Q: What does TPSS give for SnSiGe2O8 (Imm2)?
A: The reciprocal of the direction-averaged inverse hole effective mass is 1.334 m_e and the enthalpy of mixing ΔH_mix from the I41md end members SiGeO4 and SnGeO4 is 37.96 meV/atom.